Simulation summary

DFT (PBEsol) run on YTaO4 in P-4m2, at 1.5 GPa finished: relative change in volume ΔV/V_0 = -0.776 %
PET-OMat-S (machine-learned potential) run on tetragonal ordered Hf0.5Ti0.5N in P4/mmm, under an applied pressure of 6 GPa finished: average volume per atom = 11 Å³/atom
rev-vdW-DF2 run on monoclinic ordered Sn0.25Ge0.75Se in Pm, +1.5% biaxial strain parallel to (001), zero out-of-plane strain (remark: doubtful) finished: electron effective mass = 0.37 mₑ
DFT (PBE) run on tetragonal ordered Sn0.25Si0.75 in P-4m2, uniaxial strain ε = +1.5% along [110] (remark: without LO-TO splitting) finished: highest phonon wavenumber at q = 0 (without LO–TO splitting) = 437 cm⁻¹
PET-OMat-S (machine-learned potential) run on trigonal CHfN2Nb2 in P-3m1 finished: modulus of rigidity (Hill average) = 124.9 GPa, E_Hill = 317.9 GPa, C11 = 391.3 GPa, C12 = 129.4 GPa, C13 = 174.3 GPa, C33 = 356.9 GPa
DFT (PBE) run on GeSi5N8 in I-4, +2.25% biaxial strain in the (100) plane finished: average volume per atom = 10 Å³/atom
Stillinger-Weber (force field) run on rhombohedral ordered Hg0.5Zn0.5Se in R3m, (0001) plane strained biaxially by +1% finished: lowest ω_opt(Γ) (< 0 if imaginary) = 55.43 cm⁻¹
DFT (PBEsol) run on Heusler Co2MnGa in Fm-3m, +4.5% uniaxial strain along [110] finished: density of electronic states g(E) within roughly 0.2 eV on either side of the Fermi level = 0.590 states/eV per atom, Fermi-surface average of v_F = 1.893 10⁵ m/s, near-E_F spin polarization = 70.58 %, largest atomic spin magnetic moment = 2.587 μ_B, elastic strain energy = 17.99 meV atom⁻¹, uniaxial stress (tension positive) = 11.76 GPa; vs observed: unstrained Co2MnGa (L21, Fm-3m): ordered moment 3 μB (for Mn)
DFT (PBE) run on ScPb2AsO6 in Imm2 (remark: doubtful) finished: calculated band gap E_g = 2.5 eV
MACE-MPA-0 (machine-learned potential) run on cubic CdGa4O8Zn in F-43m finished: average volume per atom = 11 Å³/atom
PET-OMat-S (machine-learned potential) run on trigonal AlGa5P6 in P3m1 finished: heat of formation = -0.5 eV atom⁻¹
DFT (PBE) run on monoclinic PdReTb9V3 in Pm finished: unit-cell edge length a = 9.486 Å, unit cell dimension b = 8.946 Å, c-axis lattice parameter = 9.530 Å, β angle of the conventional unit cell = 119.8 degrees